Calculated properties

Cu_i–N_O in alpha-Al2O3 [R-3c] (charge state 0, C1 symmetry) was studied in r2SCAN meta-GGA, where its mean distance from N to 2 Al neighbours (for the defect's N) equals 1.868 Å and its net spin moment equals 0 μB.